Bi1 Cu1 O2 (No. 156), at 8 GPa
functional: mBJ
electron band mass: 1.80 m0

CdSiAs₂ (cadmium silicon arsenide) (No. 122), on the lattice of ZnSiAs2
functional: GGA-PBEsol
electron band mass: 0.31 m0

Cd1 S2 Zn1 (No. 156), +1% biaxial strain in the (0001) plane, other dimensions held
functional: mBJ
electron band mass: 0.27 m0

Cu2 In2 S3 Se1 (No. 5)
functional: r²SCAN
remark: doubtful: the gap is so narrow that the bands may be inverted
electron band mass: 0.06 m0